Simulation summary

Ir2 Sb1 Y5 [No. 140] by vdW-DF-cx → electronic DOS in a window of about ±0.4 eV centered on the Fermi energy 0.877 states/eV per atom
In2 La2 O1 Sc2 [No. 139], neutral H at an interstitial site, supercell of 35 atoms by HISS → electronic DOS in a window of about ±0.4 eV centered on the Fermi energy 0.258 states/eV per atom
Nb2MoRu9 [P4/mmm] by r2SCAN+D3(BJ) → electronic DOS in a window of about ±0.4 eV centered on the Fermi energy 1.006 states/eV per atom
hcp ruthenium, +1.6% biaxial strain in the (0001) plane by HSE06 → electronic DOS in a window of about ±0.4 eV centered on the Fermi energy 0.635 states/eV per atom
Al2 In1 Ir2 Ni1 Ti3 [No. 38], neutral Al on the Ir site, supercell of 27 atoms by HSE06 → electronic DOS in a window of about ±0.4 eV centered on the Fermi energy 0.277 states/eV per atom
HfNbTi2O8 [Pmm2], neutral O vacancy (site 6 of 8), 24-atom cell by PBEsol → electronic DOS in a window of about ±0.4 eV centered on the Fermi energy 0.383 states/eV per atom
Au1 Fe8 [No. 12] by HSE06 → electronic DOS in a window of about ±0.4 eV centered on the Fermi energy 0.400 states/eV per atom, DOS spin polarization near E_F -45.60 %, largest single-site spin moment (m_max) 3.091 μB
Pt5InBi [P4/mmm], neutral Pt-on-Bi antisite, 28-atom cell by r2SCAN+SOC → electronic DOS in a window of about ±0.4 eV centered on the Fermi energy 0.585 states/eV per atom
Pt4NiCuAl9 [Cm], neutral Al vacancy (site 8 of 9), 45-atom cell by r2SCAN → electronic DOS in a window of about ±0.4 eV centered on the Fermi energy 0.425 states/eV per atom
Co5 Ga6 [No. 12] by r2SCAN → electronic DOS in a window of about ±0.4 eV centered on the Fermi energy 0.464 states/eV per atom
Pt5S4Se3Te3 [P3m1] by rVV10 → electronic DOS in a window of about ±0.4 eV centered on the Fermi energy 0.317 states/eV per atom
Co5 Ru1 Ta2 [No. 65], Ni substituting for Ru, 1 out of 4 by HSE06 → electronic DOS in a window of about ±0.4 eV centered on the Fermi energy 0.328 states/eV per atom
Ga1 Ge1 Mn1 [No. 129], Ni substituting for Ga, 1 out of 8 by HSE06 → electronic DOS in a window of about ±0.4 eV centered on the Fermi energy 0.316 states/eV per atom, DOS spin polarization near E_F -25.18 %, largest single-site spin moment (m_max) 3.512 μB
AlB2-type yttrium diboride [No. 191], Ga substituting for B, 1 out of 16 by LDA → electronic DOS in a window of about ±0.4 eV centered on the Fermi energy 0.351 states/eV per atom
Mo3 S7 Se1 Ti1 [No. 6], neutral S vacancy (site 7 of 7), supercell of 24 atoms by r2SCAN+D3(BJ) → electronic DOS in a window of about ±0.4 eV centered on the Fermi energy 0.366 states/eV per atom
Mo1 Nb1 Pt14 [No. 123], neutral N at an interstitial site, supercell of 32 atoms by PBEsol → electronic DOS in a window of about ±0.4 eV centered on the Fermi energy 0.834 states/eV per atom
Ca1 O4 Ti2 [No. 63], Pd substituting for Ti, 1 out of 12 by rev-vdW-DF2 → electronic DOS in a window of about ±0.4 eV centered on the Fermi energy 0.381 states/eV per atom
Pt1 Rh2 [No. 164], Ir substituting for Pt, 1 out of 9 by r2SCAN+SOC → electronic DOS in a window of about ±0.4 eV centered on the Fermi energy 1.442 states/eV per atom
Ta4IrCo [P4/mcc], neutral Ta vacancy, 24-atom cell by r2SCAN → electronic DOS in a window of about ±0.4 eV centered on the Fermi energy 0.854 states/eV per atom
B2 Ge1 Ir5 Mg2 [No. 127], Sn substituting for Ge, 1 out of 4 by PBEsol → electronic DOS in a window of about ±0.4 eV centered on the Fermi energy 0.170 states/eV per atom
N4 Ti1 Zr3 [No. 65], neutral native N interstitial, supercell of 32 atoms by r2SCAN+SOC → electronic DOS in a window of about ±0.4 eV centered on the Fermi energy 0.331 states/eV per atom
Ag8 In5 Ni1 [No. 38], Zn substituting for In (site 2 of 5), with 20% zinc by r2SCAN → electronic DOS in a window of about ±0.4 eV centered on the Fermi energy 0.317 states/eV per atom
Ti4CrCN4 [C2/m] by PBEsol (remark: not the ground state; doubtful: the average over energy may be far from the value at the Fermi level itself, and can even change the other way) → electronic DOS in a window of about ±0.4 eV centered on the Fermi energy 0.452 states/eV per atom
Ca2 Ga1 Ni3 Si4 [No. 115], Hf substituting for Ca, 1 out of 8 by r2SCAN+SOC → electronic DOS in a window of about ±0.4 eV centered on the Fermi energy 0.353 states/eV per atom